Computed values

otherwise H-covered Si(001)-(2×1) with SB steps (rebonded), reaction SiH2Br2(g) → SiH2Br* + Br* (dissociative adsorption) at two neighbouring rebonded atoms at a step's foot (bare Si and bare Si), 4.73 nm² simulation cell by r²SCAN+rVV10 → product-state bond length of the newly formed Si–Si bond 2.33 angstrom, d_Br-Si (new bond, final state) 2.25 angstrom